r2SCAN+U gives Ba3SrCo4O12 (Pm) an electron effective mass for density of states calculations of 19 m0, a conduction band effective density of states Nc at 300 K of 2.1e+21 per cm³, a splitting between the lowest CB and the next like-spin CB of 0.01 eV, a hole effective mass mp* of 3.7 m0, a density-of-states mass md* for holes of 5.0 m0 and a Nv at 300 K of 2.8e+20 per cm³. r²SCAN gives ordered Sn₀.₅Ge₀.₅P (Ima2) an E_f of 0.06 eV atom⁻¹.